{"compound": "missing oxygen atom in the amorphous InGaZnO4 network", "system": "site-averaged", "method": "HSE06 (relaxed in HSE06)", "remark": "a learned potential made the glass; not checked against measurements; the RPA puts such levels lower in energy; some of its traps are shallow in r2SCAN, and may ionise in a larger cell", "Ec − ε(2+/0) [eV]": -0.09, "+2/0 defect level depth below the conduction band edge (positive = below EC), after any hop to a lower-energy site in each charge state [eV]": -0.21, "EC − ε(+2/0), both charge states at one site [eV]": 0.05}
{"compound": "diamond cubic Si", "space_group": "Fd-3m", "system": "C on Si's site next to interstitial F, charge +1, C1 but nearly Cs symmetry, atom: the defect's F, with 2 Si as neighbours", "method": "r2SCAN", "maximum eigenvalue of the atom's 3×3 on-site Hessian block (all other atoms frozen) [eV/Å²]": 19.2, "second-largest eigenvalue of the single-atom Hessian (all other atoms frozen) [eV/Å²]": 2.32, "lowest eigenvalue of the single-atom Hessian (all other atoms frozen) [eV/Å²]": 1.43}
{"compound": "Ir(hfac)(CO) adsorbed on Ir(111)", "system": "hfac: hexafluoroacetylacetonate", "method": "rev-vdW-DF2", "max. C-C bond length (adsorbate) [angstrom]": 1.55, "length of the longest C-F bond within the adsorbed species [angstrom]": 1.36}
{"compound": "gas-phase DEA reaction WSCl4 + e⁻ → WCl4 + S⁻", "method": "r2SCAN-D4//ωB97X-D3(BJ)", "remark": "not checked against measurements", "thermochemical threshold Eth(0 K) [eV]": 2.14}
{"compound": "gaseous CoH⁺", "system": "quartet, cation of: cobalt monohydride", "method": "ωB97X-D3(BJ)", "ZPVE [eV]": 0.119, "harmonic frequency [1/cm]": 1927}
{"compound": "the reaction Ti(Cp)* + H* → Ti* + CpH* on N/Ti-terminated TiN(100)", "method": "optB88-vdW//rev-vdW-DF2", "remark": "this method puts whole depositions too far uphill", "reaction energy for separately adsorbed reactants and products [eV]": 1.97}
{"compound": "SiH3SiH2 on (010)-oriented NiSi with a mixed Ni/Si terminating layer (crystal axes chosen so that b < a < c)", "method": "rev-vdW-DF2", "remark": "an adsorbate has partly split", "sum of net atomic Bader charges over the adsorbate [e]": 0.20, "work function change upon adsorption at one adsorbate per 1.16 nm² [eV]": -0.23, "highest unscaled harmonic adsorbate frequency ω_max [1/cm]": 2140}
{"compound": "α-quartz silica", "space_group": "P3221, trigonal", "system": "Sb dopant on a Si site (SbSi), best-case growth conditions for incorporation, μ_Sb = -0.57 eV and μ_Si = -5.13 eV with the elemental standard states as zero", "method": "r2SCAN with HSE06 band edges", "remark": "not converged with the cell's size; not checked against measurements", "ΔEf(q = +1) with the Fermi energy at the VBM [eV]": -1.04, "ΔEf(q = 0) with the Fermi energy at the VBM [eV]": 2.44, "ΔEf(q = -1) with the Fermi energy at the VBM [eV]": 6.49, "ΔEf(q = -2) with the Fermi energy at the VBM [eV]": 14.91, "defect formation energy E^f for a mid-gap Fermi level [eV]": 2.44}
{"compound": "6-atom Al cluster on the bare (001) surface of tetragonal, β-Mo2N-type W2N", "system": "lowest-energy geometry found, no chemical reaction with the support", "method": "r2SCAN+rVV10", "remark": "this method missed its lab check; the program warned about an electronic state; the slab's magnetism may be an artefact; the surface is metastable, as it has a lower form", "average adatom–adatom binding energy per atom of the cluster, isolated-adatom reference (positive = attractive) [eV]": 0.02, "dissociation energy for loss of one atom as an isolated adatom [eV]": -0.28, "excess energy per atom relative to the bulk metal [eV]": -0.79, "Eb/n relative to isolated gas-phase atoms (positive = bound) [eV]": 4.53, "binding energy relative to separate adsorbed clusters of 4 and 2 atoms (positive if bound) [eV]": -0.04, "binding energy relative to separate adsorbed clusters of 3 and 3 atoms (positive if bound) [eV]": -0.31}
{"compound": "acid-hydrolytic rupture of the Si–N linkage of SiF3-NH2 (a molecular model of silicon nitride) by H3O⁺ in aqueous media", "system": "3 added explicit waters, c(etchant) = 1 mol/L, along the associative path", "method": "DLPNO-CCSD(T)/CBS//B3LYP-D4 plus ωB97M-V/SMD solvation", "remark": "this method missed its lab check; the change with temperature is unreliable; probably too high, as the hydronium must stay beside the bond; ωB97M-V's Si-N barriers are far below those from measured etch rates", "lg(k/s⁻¹) per bond from Eyring theory at 80 °C and c(etchant) = 1 mol/L": 2.0, "lg(k/s⁻¹) per bond from Eyring theory at 160 °C and c(etchant) = 1 mol/L": 2.1}
{"compound": "ordered In0.125Al0.875N", "space_group": "Cm, monoclinic", "system": "H dopant on a N site (HN), ordered alloy, 4b site with 3 Al and 1 In nearest neighbors at an average distance of 1.92 Å", "method": "r2SCAN", "nearest-neighbour H–In distance, charge state +2 [angstrom]": 1.98, "H off-site displacement, q = +2 [angstrom]": 0.10, "nearest-neighbour H–Al distance, charge state 0 [angstrom]": 1.65, "H off-site displacement, q = 0 [angstrom]": 1.34}
{"compound": "hydroxyl-terminated α-Al2O3(0001) (15.3 μ-OH/nm²)", "system": "band of the skeletal bend at CH bonded to two C and Hf (mixed with the skeletal bend at Hf bonded to six C and four O; bend of CH bonded to two C and Hf; the higher in wavenumber of 2 such; one mode per cell) at the reacting site after the step O-H* + Hf(MeCp)2Me(OMe) → O-Hf(MeCp)2(OMe)* + CH4, slab model with a cell area of 1.4 nm²", "method": "r2SCAN+rVV10", "remark": "such values missed their lab check in r2SCAN+rVV10; the product may have lower forms", "harmonic vibrational frequency [1/cm]": 872}
{"compound": "Mn at the Σ7 (111) twist grain boundary in fcc Cu", "system": "one solute atom per 1.16 nm²", "method": "PBEsol", "remark": "only its sign in r2SCAN was checked against measurements", "free-surface minus interface segregation energy per solute atom (Rice-Wang, negative = embrittling), with the most stable site on either fracture surface [eV]": 0.08}
{"compound": "BH2 adsorbed on Rh(111) with an Cl precoverage of 4.0 nm⁻²", "system": "periodic surface cell of 1.01 square nanometres", "method": "rev-vdW-DF2", "sum of net atomic Bader charges over the adsorbate [e]": 0.14, "work function change upon adsorption, ΔΦ [eV]": 0.05, "highest unscaled harmonic adsorbate frequency ω_max [1/cm]": 2509}
{"compound": "conversion of the ring species cyclo[CH2CH2CH2CH2CH2]* to cyclo[CH2CH2CH2CH2CH]* with release of H* onto Mo(110)", "method": "optB88-vdW//rev-vdW-DF2", "remark": "not checked against measurements", "reaction energy for separately adsorbed reactants and products [eV]": -0.52}
{"compound": "amorphous InGaZnO_x (In/Ga/Zn molar ratio 5/1/6)", "system": "O atom (bonded to 2 In and 1 Zn at 1.95 to 2.07 Å), defect-free, melt-quenched sample 1", "method": "r2SCAN with semicore states", "remark": "such values missed their lab check; a learned potential made the glass", "nuclear quadrupole coupling constant C_Q of ¹⁷O [MHz]": 3.85}
{"compound": "hydrogenated amorphous silicon carbonitride (SiCN:H) with 39% H (modelled as Si36N22C28H54)", "system": "reaction Si-CH3 + HBr → Si-Br + CH4 of one molecule with one Si-CH3 bond, at one 1.88 Å bond picked for a low transition state, with the attacked Si bonded to 1 N and 3 C, and the leaving C to 3 H and 1 Si at angles of 106°, 112° and 116° to the bond", "method": "rev-vdW-DF2 on r2SCAN+rVV10 geometries", "remark": "not checked against measurements; the glass is a bond-switching model", "insertion energy of the intact molecule from the gas phase to a site beside the bond in the empty glass [eV]": 0.10}
{"compound": "bare RuAl(110)", "system": "F atom (in C4F3; bonded to C; F-C 1.31 Å; one of 2 alike) of reacted hexafluorobutadiene (split into 3 × F (on Al and Ru) and C4F3 (on Al and Ru)), coverage 1.00 per nm²", "method": "PBEsol ΔSCF on r2SCAN+rVV10 geometries", "remark": "its lab check passed, but had no case like this; other products may be lower", "binding energy of the F 1s photoemission line (zero at the Fermi level, calibrated using one measured line) [eV]": 687.50}
{"compound": "gas-phase dissociation IrMeCl → IrMe + Cl", "method": "CCSD(T)//ωB97X-D3(BJ)", "remark": "not checked against measurements; a ground state's spin is unsure", "ΔE_diss(0 K) [eV]": 3.27}
{"compound": "interstitial C in the subsurface of Al/Sc-terminated Al3Sc(111)", "system": "energetically most favourable site 2.15–4.3 Å into the slab, at 1.1 C atoms per square nanometre", "method": "rev-vdW-DF2", "remark": "run without spin, though it may be magnetic", "height of the carbon atom over the uppermost atoms of the pristine surface [angstrom]": -3.70, "shortest d(C–Al) [angstrom]": 2.04, "shortest d(C–Sc) [angstrom]": 2.16, "Bader net atomic charge Q(C) [e]": -2.97}
{"compound": "amorphous TiO2 surface with an OH density of 4.1 nm⁻²", "system": "reaction MoOCl4 → MoOCl3* + Cl*, 1.46 nm² periodic slab model", "method": "optB88-vdW//r2SCAN+rVV10", "remark": "r2SCAN+rVV10 missed its lab check on barriers; a lower path may exist; one patch of a glass that a learned potential made", "reaction barrier from the adsorbed state [eV]": 0.53, "ΔE‡ relative to the separated reactants [eV]": -0.65}
{"compound": "reaction Ni(EtCp)2* → Ni(cyclo[C(CHCH3)CHCHCHCH])(EtCp)* + H* on Ni-terminated δ-Ni2Si(100) (axes b < a < c) precovered with 22.9 Ni per nm²", "system": "periodic surface cell of 1.57 square nanometres", "method": "r2SCAN+rVV10//rev-vdW-DF2", "remark": "the same calculation in rev-vdW-DF2 missed its lab check on clean surfaces' barriers; may include the slab's own magnetism", "reaction barrier measured from the adsorbed reactant [eV]": 0.35, "apparent activation energy relative to the gas-phase reactant [eV]": -1.93, "ΔEa,app (covered − clean), with gas-phase reference states [eV]": -0.54}
{"compound": "solution-phase [Ir(NH3)(H2O)5]⁴⁺ in H2O", "system": "octahedral structure, 2S + 1 = 2", "method": "ωB97M-V/SMD//B3LYP-D4 with 12 explicit outer waters", "intrinsic atomic orbital charge summed over the explicit outer waters [e]": 1.31}
{"compound": "clean Co(0001)", "system": "ordered monolayer of the phosphonic acid C4H11O3P (R-PO(OH)2 → RPO3* + H2, R = butyl), 4.76 molecules/nm², 1 per cell", "method": "rev-vdW-DF2", "remark": "this kind of calculation missed its lab check; such changes were mostly too negative", "work function change upon coating [eV]": -1.85}